Simulation summary

| compound | symmetry | method | unscreened intraband plasma energy [eV] | unscreened plasma energy (minimum over polarisation directions) [eV] | lowest volume plasmon energy Ep [eV] | solar absorptivity of the opaque material [%] | luminous transmittance of a 10 nm thick film [%] | spectral extent of optical hyperbolicity [eV] |
|---|---|---|---|---|---|---|---|---|
| rhombohedral Mg2Zr2Zn15 | R-3m | r2SCAN | 3.70 | 3.48 | 13.19 | 40 | 15 | 0.00 |